The reaction 1/2 Cl2(g) → Cl(surface) on initially unpassivated silicon (111), 2×2 adatom model with rest atoms, after adsorbing 1.3 chlorine atoms per nm² (periodic surface cell, 1.53 nm² in area) was studied in RPBE//r²SCAN+rVV10 (remark: r2SCAN+rVV10 missed its lab check on metals), where its cumulative average reaction energy up to this coverage, starting from zero equals -2.28 eV.